DFT results

At the LAK on r2SCAN geometries level, an O atom (bonded to 1 In and 2 Ga; 2.90 Å from the defect) at an O vacancy (charge 0; the missing O was bonded to 1 In, 2 Ga and 1 Zn; nearest metals Ga at 1.6 Å, In at 2.1 Å, Ga at 2.2 Å, Zn at 2.5 Å and Ga at 2.9 Å) in InGaZnO4 in a low-density amorphous state at 4.75 g/cm³ (remark: such values missed their lab check; a learned potential made the glass) shows a ¹⁷O NMR quadrupolar coupling parameter C_Q of 5.31 MHz.